Computed values

PBEsol predicts that TiO2 (P3221) has a static dielectric constant of 8.1. Experiment gives TiO2 (rutile, P42/mnm) a static permittivity of 100 (static).
PBE+D3(BJ) gives WMoSe₄ (tungsten molybdenum selenide) (P-6m2) (ε_biax = +2.4% in the (0001) plane) (remark: doubtful) a static dielectric constant of 14.3.
PBE predicts that t-ZrO₂ has a static dielectric constant of 92.2. Experimentally, it has a static permittivity of 26 (tetragonal, ceramic, 298 K, at 100 kHz).
PBE+D3(BJ) predicts that Janus SnSSe (P3m1) (at 0.5 GPa) (remark: doubtful) has a static dielectric constant of 18.8.